| compound | system | theory | remark | result |
|---|---|---|---|---|
| Si(110) with a single hydrogen atom chemisorbed on each first-layer silicon atom | etch step (*Si)(*SiH)2SiI + I2(g) → (*Si)(*SiH)SiI2 + *SiHI (I2 breaking the Si-Si chain bond), periodic slab with a lateral area of 1.25 nm² | HSE06-D3(BJ)//r2SCAN+rVV10 with a ωB97M-V cluster correction | not checked against measurements | adsorption energy before reaction (negative if bound) -0.41 eV; reaction energy (from the separated reactants to the product) 1.13 eV |
| diamond(111) with a full monolayer of H on the top C atoms, one each | etch step (*C)3CH + F(g) → (*C)3C• + HF(g) (F• taking H), lateral cell area of 0.88 nm² | r2SCAN+rVV10 | not checked against measurements; its electronic state is in doubt; the gas has taken charge in one state, which semilocal DFT tends to put too low | adsorption energy before reaction (negative if bound) -1.60 eV |
| Ge(110) with a single hydrogen atom chemisorbed on each first-layer germanium atom | etch step (*Ge)(*GeH)2Ge(OCH3) + H2O(g) → (*Ge)(*GeH)Ge(OCH3)(OH) + *GeH2 (H2O breaking the Ge-Ge chain bond), periodic slab with a lateral area of 1.36 nm² | RPBE//r2SCAN+rVV10 | not checked against measurements | adsorption energy before reaction (negative if bound) 0.06 eV; reaction energy (from the separated reactants to the product) 1.68 eV |
| clean SnO₂(110) (rutile) | ligand transfer O* + PF5 → O-PF4* + F*, which hands F to a top Sn atom (originally bonded to 5 O), lateral cell area of 1.29 nm² | r2SCAN+rVV10 | not checked against measurements; sensitive to the slab's thickness | adsorption energy before reaction (negative if bound) -1.83 eV; reaction energy (from the separated reactants to the product) -1.82 eV |
| α-cristobalite SiO2(101) with 4.9 single silanols per nm² | reaction O-SiI3* + NH3 → O-SiI2(NH2)* + HI (co-reactant's ligand exchange; following O-H* + SiI4 → O-SiI3* + HI; the grafted Si is bonded to one O of the surface), 1.63 nm² cell | r2SCAN+rVV10 | not checked against measurements | adsorption energy before reaction (negative if bound) -0.75 eV; reaction energy (from the separated reactants to the separated products) -0.10 eV; reaction energy (from the separated reactants to the separated products, at the best site found) -0.19 eV; reaction energy (from the separated reactants to the adsorbed products, before desorption) -0.50 eV; desorption energy of the gaseous product 0.40 eV |
| 4H-SiC(0001) surface with each topmost Si atom terminated by one H atom | etch step (*C)3Si• + SF4(g) → (*C)3SiF + SF3(g) (the dangling bond taking F from SF4), periodic slab with a lateral area of 0.98 nm² | HSE06-D3(BJ)//r2SCAN+rVV10 with a ωB97M-V cluster correction | not checked against measurements; on the hexagonally stacked one of this polytype's two terraces | adsorption energy before reaction (negative if bound) -0.23 eV; reaction energy (from the separated reactants to the adsorbed products, before desorption) -2.93 eV |
| fluorinated m-ZrO₂(-111) with 18.0 F/nm² | ligand transfer F* + SiCl3(CH3) → Cl* + SiFCl2(CH3), which hands Cl to a top Zr atom (originally bonded to 5 F and 3 O), lateral cell area of 1.33 nm² | ωB97M-V//r2SCAN+rVV10 | not checked against measurements; the starting site has a lower form; the surface is metastable, as it has a lower form | adsorption energy before reaction (negative if bound) -0.57 eV; reaction energy (from the separated reactants to the separated products) -0.10 eV; reaction energy (from the separated reactants to the adsorbed products, before desorption) -0.37 eV; desorption energy of the gaseous product 0.27 eV |
| β-Si₃N₄(0001) surface with 6.0 NH₂/nm² and 6.0 NH/nm² | reaction N-H* + Al(OMe)3 → N-Al(OMe)2* + MeOH (first ligand exchange), periodic cell with a 1.50 nm² cross section | HSE06-D3(BJ)//r2SCAN+rVV10 with a ωB97M-V cluster correction | not checked against measurements | adsorption energy before reaction (negative if bound) -2.10 eV; reaction energy (from the separated reactants to the separated products) -0.84 eV; reaction energy (from the separated reactants to the adsorbed products, before desorption) -1.28 eV; desorption energy of the gaseous product 0.44 eV |
| MgO (100) surface, no adsorbates | ligand transfer O* + CH3COCl → O-CO(CH3)* + Cl*, which hands Cl to a top Mg atom (originally bonded to 5 O), lateral cell area of 1.41 nm² | rev-vdW-DF2//r2SCAN+rVV10 | not checked against measurements | adsorption energy before reaction (negative if bound) -0.40 eV; reaction energy (from the separated reactants to the product) -1.17 eV |
| hydroxylated bixbyite In₂O₃(111) surface with a bridging OH density of 3.4 nm⁻² | reaction O-InCl2* + H2O → O-InCl(OH)* + HCl (co-reactant's ligand exchange; following O-H* + InCl3 → O-InCl2* + HCl; the grafted In is bonded to one O and one OH of the surface), 1.78 nm² slab cell | HSE06-D3(BJ)//r2SCAN+rVV10 | not checked against measurements | adsorption energy before reaction (negative if bound) -1.01 eV; reaction energy (from the separated reactants to the separated products) 0.98 eV; reaction energy (from the separated reactants to the adsorbed products, before desorption) 0.68 eV; desorption energy of the gaseous product 0.30 eV |
| hydroxylated wurtzite ZnO(10-10), with 3.0 terminal OH, 3.0 bridging OH and 3.0 H2O per nm² | etch step *Zn + *OH + HF(g) → *Zn-F + H2O(g) (HF turning OH into H2O), periodic slab with a lateral area of 1.34 nm² | r2SCAN+rVV10 | not checked against measurements | adsorption energy before reaction (negative if bound) -0.85 eV; reaction energy (from the separated reactants to the separated products) -0.34 eV; reaction energy (from the separated reactants to the adsorbed products, before desorption) -1.09 eV; desorption energy of the gaseous product 0.75 eV |
| hydroxylated α-Al₂O₃(0001) with 15.3 bridging OH/nm² | reaction O-H* + MnCp2 → O-Mn(C5H5)* + CpH (first ligand exchange), 1.37 nm² slab cell | r2SCAN+rVV10 | not checked against measurements | adsorption energy before reaction (negative if bound) -1.12 eV; reaction energy (from the separated reactants to the separated products) 0.36 eV; reaction energy (from the separated reactants to the separated products, at the best site found) -0.70 eV; reaction energy (from the separated reactants to the adsorbed products, before desorption) -0.28 eV; desorption energy of the gaseous product 0.64 eV |
| (100)-oriented δ-ZnCl₂ surface | ligand transfer Cl* + Hacac → acac* + HCl, which hands acac to a top Zn atom (originally bonded to 4 Cl), lateral cell area of 1.82 nm² | RPBE//r2SCAN+rVV10 | not checked against measurements | adsorption energy before reaction (negative if bound) 0.23 eV; reaction energy (from the separated reactants to the adsorbed products, before desorption) 1.76 eV; reaction energy (from the separated reactants to the separated products, in the surface's lowest form found) 1.03 eV |
| bare monoclinic WO3(001) | etch step NF3(g) → F (on 1 W) + NF2 (on 1 O) (NF3 breaking its N-F bond), 1.08 nm² cell | rev-vdW-DF2//r2SCAN+rVV10 | not checked against measurements | adsorption energy before reaction (negative if bound) -0.31 eV; reaction energy (from the separated reactants to the product) -0.54 eV |
| MgF₂(110) | ligand transfer F* + GeCl4 → Cl* + GeFCl3, which hands Cl to a top Mg atom (originally bonded to 5 F), lateral cell area of 1.58 nm² | ωB97M-V//r2SCAN+rVV10 | not checked against measurements | adsorption energy before reaction (negative if bound) -0.75 eV |
| unterminated amorphous HfO₂ | reaction HfCl4 → HfCl3* + Cl* (dissociative adsorption), periodic cell with a 1.19 nm² cross section | r2SCAN+rVV10 | not checked against measurements; includes a rearrangement of the surface; one patch of a glass that a learned potential made | adsorption energy before reaction (negative if bound) -3.46 eV |
| a-Ta₂O₅ (4.7 OH/nm²) | etch step *Ta + *OH + HI(g) → *Ta-I + H2O(g) (HI turning OH into H2O), r(Ta–O) 1.86, 1.90, 1.93, 1.97, 2.16 and 2.17 Å in the initial state, 1.27 nm² cell | RPBE//r2SCAN+rVV10 | not checked against measurements; one patch of a glass that a learned potential made; the surface is metastable, as it has a lower form | adsorption energy before reaction (negative if bound) 0.07 eV; reaction energy (from the separated reactants to the separated products) -0.19 eV; reaction energy (from the separated reactants to the separated products, at the best site found) -0.37 eV; reaction energy (from the separated reactants to the adsorbed products, before desorption) -0.05 eV |
| bare zinc-blende ZnS(110) | etch step *Zn + *SH + HCl(g) → *Zn-Cl + H2S(g) (HCl turning SH into H2S; once the site has reacted with 1 HCl), 1.22 nm² cell | HSE06-D3(BJ)//r2SCAN+rVV10 | not checked against measurements | adsorption energy before reaction (negative if bound) -0.68 eV; reaction energy (from the separated reactants to the separated products) 0.41 eV |
| bare Cu(100) surface | reaction SiH2Cl2 → SiH2Cl* + Cl* (dissociative adsorption), 1.01 nm² slab cell | r2SCAN+rVV10 | not checked against measurements | adsorption energy before reaction (negative if bound) -1.02 eV; reaction energy (from the separated reactants to the product) -1.67 eV; reaction energy (from the separated reactants to the product, at the best site found) -1.90 eV |
| mixed-dimer GaP(001)-(2×4) surface, otherwise clean | reaction AsH2C(CH3)3(g) + Cl* → AsHC(CH3)3* + HCl(g) (exchange with a surface group; the molecule's H atom bonds to the surface group's Cl atom, and the rest of the molecule stays on the surface) at a surface Ga atom, adsorbate on an adjacent P: H, cell area: 2.36 nm² | r2SCAN+rVV10 | not checked against measurements | adsorption energy before reaction (negative if bound) -1.09 eV; reaction energy (from the separated reactants to the separated products) 0.28 eV; reaction energy (from the separated reactants to the adsorbed products, before desorption) -0.14 eV; desorption energy of the gaseous product 0.42 eV |
| hydroxylated TiO₂ (anatase) (001), 4.7 terminal OH/nm^2 | reaction O-Ti(OtBu)3* + H2O → O-Ti(OH)(OtBu)2* + tBuOH (co-reactant's ligand exchange; following O-H* + Ti(OtBu)4 → O-Ti(OtBu)3* + tBuOH; the grafted Ti is bonded to one O and one OH of the surface), 1.28 nm² slab cell | r2SCAN+rVV10 | not checked against measurements | adsorption energy before reaction (negative if bound) -0.66 eV; reaction energy (from the separated reactants to the separated products) 0.52 eV; reaction energy (from the separated reactants to the separated products, at the best site found) -0.06 eV; reaction energy (from the separated reactants to the adsorbed products, before desorption) -0.25 eV; desorption energy of the gaseous product 0.77 eV |
| clean AlN(0001)-2×2 with Al adatoms | reaction PH3(g) → PH2* + H* (dissociative adsorption; PH2 goes to the Al rest atom and H to the Al adatom) at an adatom and the nearest rest atom (bare Al and bare Al), 1.00 nm² cell | RPBE//r2SCAN+rVV10 | not checked against measurements | adsorption energy before reaction (negative if bound) -0.70 eV |
| clean InN(11-20) | reaction NH3(g) → NH2* + H* (dissociative adsorption; NH2 goes to the In atom and H to the N atom) at two bonded surface atoms (bare In and bare N), 1.40 nm² cell | ωB97M-V//r2SCAN+rVV10 | not checked against measurements | adsorption energy before reaction (negative if bound) -1.57 eV; reaction energy (from the separated reactants to the product) -1.48 eV |
| bare Ni(111) | etch step CCl4(g) → CCl3 (on 3 Ni) + Cl (on 3 Ni), where the CCl3 is held only through its Cl, with no bond from its C to the surface (CCl4 breaking its C-Cl bond), 0.83 nm² cell | RPBE//r2SCAN+rVV10 | not checked against measurements | adsorption energy before reaction (negative if bound) 0.72 eV |
| otherwise H-passivated Ge(001)-2×1 surface | reaction B2H6(g) → BH3* + BH3(g) (dissociative adsorption; one BH3 stays on the Ge atom) at the two atoms of one dimer (bare Ge and bare P), 2.56 nm² slab cell | RPBE//r2SCAN+rVV10 | not checked against measurements | adsorption energy before reaction (negative if bound) 0.18 eV; reaction energy (from the separated reactants to the separated products) 1.38 eV; reaction energy (from the separated reactants to the separated products, at the best site found) 0.92 eV |